Computed values

Formula; Case; Method; Remark; r(Cl-Cr) [Å]; Δz above the uppermost heavy atom of the adsorbate-free surface [Å]
α-cristobalite SiO2 (101) with silanol number αOH = 4.9 nm⁻² (single silanols); "Cl atom (in ClCrO2; bonded to Cr) of the adsorbed product of the step O-H* + CrO2Cl2 → O-CrO2Cl* + HCl, θ = 0.61 nm⁻²"; r²SCAN+rVV10; the product may have lower forms; 2.11; 2.6